Computed values

Al2(CN2)3 in No. 167 / r²SCAN+rVV10 / formation energy -0.57 eV per atom
cobalt titanium selenide (CoTi2Se4) in No. 12 / DFT (r2SCAN) / volume 19.0 Å³ per atom
erbium bismuth oxide (ErBiO3) in No. 73 / the study of doping limits (r²SCAN, against HSE06's band edges) / p-type doping limit above the valence-band top 0.54 eV / n-type doping limit below the conduction-band bottom 1.65 eV
zirconium lead nitride (Zr2PbN) in No. 194, (10-10) face, slab: large / DFT (r2SCAN) / adsorption energy of CO by r2SCAN -1.659 eV
gamma-Fe2WO6 / DFT (r2SCAN) / magnetic moment 0.00 μB per atom
zinc carbodiimide in No. 122 / DFT (r2SCAN) / electronic permittivity by r2SCAN 3.47
scandium nickel germanide (Sc2NiGe) in No. 11 / r²SCAN+rVV10 / bulk modulus 101 GPa
Sb4Se3S3 in No. 26, substitutional Cr on the Sb site (CrSb) / the study of a defect (r²SCAN+rVV10, along one configuration coordinate) / width of the defect's emission band at half its height, at 300 K 0.37 eV / defect's Huang-Rhys factor 22.8
Y-In-Sn compound Y2InSn3 in No. 38 / r²SCAN+rVV10 / magnetic moment 0.00 μB per atom
cadmium beryllium telluride (Cd4BeTe5) in No. 156 / r²SCAN+rVV10 / bulk modulus 44 GPa
magnesium mercury zinc selenide (MgHgZn2Se4) in No. 82 / DD-r²SCANH with spin-orbit coupling / excess of the least direct gap over the band gap by DD-r2SCANH 0.00 eV
titanium indium nitride (Ti2In2N) in No. 166, H at an interstitial site (H_i) / DFT (r2SCAN) / binding energy of one added H atom -0.09 eV / volume that one added H atom takes up -2.5 Å³ / change of the cell's net moment with one H atom added 0.00 μB